Computed values

Within r²SCAN on HSE06 geometries, a Ge vacancy in rutile GeO2 in P42/mnm (charge 0, spin 1, about Cs symmetry) (remark: a lower, rearranged state exists; the state is in doubt; the ground state is unsure) is found to have a total spin population on the Ge atoms of 0.02 electrons and a total spin population on the O atoms of 1.98 electrons.
The Ge-O pair (Ge_Si–O_N) in β-Si3N4 (charge 0, spin 1/2, on the N site with 3 Si at a mean 1.73 Å, about Cs symmetry) was studied in DD-PBE0 on HSE06 geometries (remark: this charge is never the stable one), where its total spin population on the Ge atoms equals 0.53 electrons, its total spin population on the N atoms equals 0.45 electrons, its total spin population on the O atoms equals 0.00 electrons and its total spin population on the Si atoms equals 0.03 electrons.
Within PBEsol on HSE06 geometries, Ge on Si's site next to P on Si's site in alpha-quartz SiO2 in P3221 (charge 0, spin 1/2, about C1 symmetry) (remark: this charge is never the stable one) is found to have a total spin population on the Ge atoms of 0.46 electrons, a total spin population on the O atoms of 0.51 electrons, a total spin population on the P atoms of 0.01 electrons and a total spin population on the Si atoms of 0.02 electrons.
The vacancy-H pair (V_Si–H_i) in zinc blende Si0.5Ge0.5 in F-43m (an ordered alloy, charge -2, spin 1/2, about Cs symmetry) was studied in DD-PBE0 on HSE06 geometries, where its total spin population on the Ge atoms equals 0.58 electrons, its total spin population on the H atoms equals 0.03 electrons and its total spin population on the Si atoms equals 0.39 electrons.
Ge on Si's site next to a vacancy of Si in diamond cubic Si in Fd-3m (charge +1, spin 1/2, about Cs symmetry) was studied in DD-PBE0 on HSE06 geometries (remark: sensitive to the k-mesh), where its total spin population on the Ge atoms equals 0.06 electrons and its total spin population on the Si atoms equals 0.94 electrons.